Formula & Case & Functional & Remark & Energy of the heaped or upright form less the flat-lying form [eV] \\
\hline
Cu_2 cluster on Si(110):H with each top-layer Si atom bonded to one H & unreacted on the surface & rev-vdW-DF2 & the same calculation in r2SCAN+rVV10 missed its lab check; rests on an intact structure that is metastable against reacting with the surface & 0.15 \\
a 3-atom Al cluster on bare monoclinic HfO2(-111) & unreacted with the surface & PBEsol & the same calculation in r2SCAN+rVV10 missed its lab check & 0.28 \\
α-Al2O3(0001)-supported Ta_2 cluster (bare support) & unreacted on the surface & HSE06+D3(BJ)//r²SCAN+rVV10 & the same calculation in r2SCAN+rVV10 missed its lab check & 0.61 \\
Cu_5 cluster on Ru(0001) with a 1/4 ML (2×2) O overlayer in hcp hollow sites & unreacted on the surface & RPBE & the same calculation in r2SCAN+rVV10 missed its lab check; rests on an intact structure that is metastable against reacting with the surface & 0.29 \\
4-atom gold nucleus on clean TiN(111) (Ti-terminated) & unreacted on the surface & PBEsol & the same calculation in r2SCAN+rVV10 missed its lab check; the slab's magnetism may be an artefact & 1.51 \\
4-atom gold nucleus on clean WC(0001) (W-terminated) & unreacted on the surface & PBEsol & the same calculation in r2SCAN+rVV10 missed its lab check; a larger cell may hold a lower, longer shape & 0.71 \\
a 6-atom W cluster on bare cubic TaN(100), distorted & unreacted with the surface & PBEsol & the same calculation in r2SCAN+rVV10 missed its lab check; rests on an intact structure that is metastable against reacting with the surface; a soft, vacancy-free slab, unlike the real crystal & 0.04 \\
Ru5 cluster on freestanding monolayer MoS2 with one in 16 top S atoms missing & unreacted on the surface & rev-vdW-DF2 & the same calculation in r2SCAN+rVV10 missed its lab check & -1.68 \\
5 Ru atoms clustered on an α-cristobalite SiO2(101) surface having 4.9 single surface hydroxyls (one OH per Si) per nm² & unreacted on the surface & PBEsol & the same calculation in r2SCAN+rVV10 missed its lab check; may include a change of the surface itself; rests on an intact structure that is metastable against reacting with the surface & -2.62 \\
Ir2/Cu(111) & unreacted on the surface & PBEsol & the same calculation in r2SCAN+rVV10 missed its lab check & 2.33 \\
cluster of 4 Au atoms on a 1L h-BN sheet & unreacted on the surface & rev-vdW-DF2 & the same calculation in r2SCAN+rVV10 missed its lab check; the flat form may be barely stable, or a saddle & -0.57 \\
Mo_3/β-Si3N4(0001) (bare surface) & unreacted on the surface & PBEsol & the same calculation in r2SCAN+rVV10 missed its lab check; the surface is metastable, as it has a lower form & 0.38 \\
a 5-atom Al cluster on bare tetragonal W2N(001), of the β-Mo2N type & unreacted with the surface & RPBE & the same calculation in r2SCAN+rVV10 missed its lab check; the surface is metastable, as it has a lower form & 0.80 \\
W5/Ti(0001) & unreacted on the surface & PBEsol & the same calculation in r2SCAN+rVV10 missed its lab check; the program warned about an electronic state; the slab's magnetism may be an artefact & 0.81 \\
5-atom copper nucleus on the clean monoclinic ZrO2(-111) surface & unreacted on the surface & PBEsol & the same calculation in r2SCAN+rVV10 missed its lab check & 0.56 \\
Au_5 cluster on 1L-WSe2 & unreacted on the surface & rev-vdW-DF2 & the same calculation in r2SCAN+rVV10 missed its lab check; the program warned about an electronic state; the flat form isn't level & -0.10 \\